r2SCAN+D3(BJ) run on Cs2NbF4 in I4/mmm, No. 139 finished: volume = 20 Å³ per atom
PBEsol run on ZrNbMoN3 in P-3m1, No. 164 finished: elastic constant C33 = 584.9 GPa, elastic constant C44 = 136.5 GPa, Poisson's ratio (Hill average) = 0.283, longitudinal speed of sound in a polycrystal = 7.954 km/s, transverse speed of sound in a polycrystal = 4.373 km/s, elastic Debye temperature = 660.1 K